Simulation summary

| Formula | Space group | Method | Remark | Mean density of states in a window of roughly ±0.4 eV centred on E_F [states/eV per atom] |
|---|---|---|---|---|
| MgAu6In | P-6m2 | MS0 | doubtful | 0.325 |